DFT results

* Pb2HgSnS4 (Pmm2): SCAN computed band-gap energy 0.00 eV